Formula	Space group	System	Method	Remark	Surface energy σ [J/m²]
tetragonal La4BiTe7	P-4m2, no. 115	(1 1 0) facet	r²SCAN+rVV10	-	0.66
orthorhombic BaNi2F6	Pnma, no. 62	(0 1 0) facet	r²SCAN+U	-	0.64
Dy2O2(SO4)	C2/c	(20-1) surface	r2SCAN	-	0.83
MgMnTiS4	Imma	(211) surface	r2SCAN	-	0.56
tetragonal In2SnTe	I-42d, no. 122	(1 0 2) facet	r2SCAN	-	0.42
Pd3CdH	Pm-3m	(221) surface	r2SCAN	-	1.32
tetragonal KBrO4	I41/a, no. 88	(1 0 1) facet	r2SCAN	-	0.41
hexagonal AuPb	P63/mmc, no. 194	(20-21) facet	r2SCAN	-	0.60
Ca2Ga2SiO6(OH)2	I-42m	(312) surface	r²SCAN+rVV10	perhaps lowered by a distortion	1.42
ScAsS	P4/nmm	(110) surface	r²SCAN+rVV10	-	0.83
tetragonal Ta5Re3	P4/mmm, no. 123	(1 0 3) facet	r2SCAN	-	3.41
Gd2TiO5	Pnma	(010) surface	r2SCAN	-	1.09
hexagonal Zr2GaN	P63/mmc, no. 194	(10-10) facet	r2SCAN	-	1.57
chalcopyrite CdSnAs2	I-42d, no. 122	(0 0 1) facet	r²SCAN+rVV10	-	0.75
monoclinic YMo2SbO9	C2/c, no. 15	(1 0 0) facet	r²SCAN+rVV10	-	0.69
hexagonal Zn4InGaO7	P63/mmc, no. 194	(11-20) facet	r2SCAN	-	1.18
tetragonal La2CoO4	P42/ncm, no. 138	(1 0 1) facet	r2SCAN	may be polar	1.15
monoclinic Ca5Ge2N6	C2/c, no. 15	(1 1 -2) facet	r2SCAN	-	1.00
tetragonal Y5AuTe4	I4/m, no. 87	(3 1 0) facet	r²SCAN+rVV10	-	0.75
tetragonal Fe13Co3	P4/mmm, no. 123	(2 1 1) facet	r2SCAN	-	2.74
ScCo3C	Pm-3m	(111) surface	r2SCAN	-	2.31
rhombohedral Y6C3Te2	R-3m, no. 166	(0001) facet	r2SCAN	-	0.77
tetragonal BeHgSn2As4	I-42m, no. 121	(1 1 4) facet	r²SCAN+rVV10	may be polar	0.77
rhombohedral Na5Pd2Tl5	R-3m, no. 166	(01-12) facet	r2SCAN	-	0.39